W3Ge2Si4(100) slab [C2/m], thickness t = 11.8 Å
functional: DFT-LDA
surface formation energy: 2.60 J m-2

KBiS2(110) slab [P4/mmm], thickness t = 17.8 Å
functional: GGA-PBEsol
remark: doubtful: the reference from which the result counts may be unsound
surface formation energy: -0.01 J m-2

Na2S [Pnma], (010) surface, 8.6 Å film
functional: PET-OMAD-S (machine-learned potential)
surface formation energy: 0.45 J m-2

TaRe2(110) slab [I4/mmm], thickness t = 8.9 Å
functional: GGA-PBEsol
surface formation energy: 3.01 J m-2

Hg5STe4(100) slab [Imm2], thickness t = 6.8 Å
functional: PET-OMAD-S (machine-learned potential)
surface formation energy: 0.17 J m-2

HfTiO4(100) slab [P-42_1m], thickness t = 7.0 Å
functional: GGA-PBE
remark: doubtful: it includes the strain energy of another functional's geometry
surface formation energy: 1.01 J m-2

3C-GaP(110) slab, thickness t = 5.8 Å
functional: DFT-LDA
surface formation energy: 1.06 J m-2
measured: surface energy 1.9 J/m² (zinc-blende, (110) face)

ScZrGa2Ge2 [Amm2], (010) surface, 5.8 Å film
functional: GGA-PBEsol
surface formation energy: 1.38 J m-2

Hg4ZnSe5(11-20) slab [R3m], thickness t = 8.7 Å
functional: Stillinger-Weber (force field)
surface formation energy: 0.58 J m-2

Ru3Cu(11-20) slab [P-6m2], thickness t = 4.1 Å
functional: PET-OMAD-S (machine-learned potential)
surface formation energy: 3.05 J m-2

LiZn3(0001) slab [P6_3/mmc], thickness t = 8.6 Å
functional: r2SCAN+D4
remark: doubtful: it includes the strain energy of another functional's geometry
surface formation energy: 1.00 J m-2

GaAl3As4(11-20) slab [P-3m1], thickness t = 7.5 Å
functional: PET-OMAD-S (machine-learned potential)
surface formation energy: 0.42 J m-2

BaSrSi4(110) slab [C222_1], thickness t = 13.3 Å
functional: PET-MAD-S 1.6+D3(BJ) (machine-learned potential)
surface formation energy: 0.97 J m-2

Zr3CN2(10-10) slab [P-3m1], thickness t = 8.5 Å
functional: RPBE
remark: doubtful: it includes the strain energy of another functional's geometry
surface formation energy: 2.41 J m-2

YB2C2(101) slab [P4/mbm], thickness t = 8.8 Å
functional: r²SCAN
remark: doubtful: it includes the strain energy of another functional's geometry
surface formation energy: 1.97 J m-2

MnCoNi2(110) slab [Pmmm], thickness t = 8.1 Å
functional: PET-OMat-S (machine-learned potential)
remark: not the ground state
surface formation energy: 1.96 J m-2